Calculations on INT1 of Br2 oxidation of the In-N bond in the InN cluster model In(OH)2(H2O)-NH2 in water (3 further explicit waters, etchant at 1 mol/L, multistep oxidation; at this point: with the bond whole and no new group other than water on the metal) with ωB97M-V/SMD//B3LYP-D4 yield an In-N WBO (bond to leaving group) of 0.34.